DFT results

Q: What does HSE06 fit to orders, Monte Carlo give for cubic Mg$_{3}$NiO$_{4}$ [Pm$\bar{3}$m] (transition: Néel)?
A: The Néel temperature by the fit to orders in HSE06 is 338 K.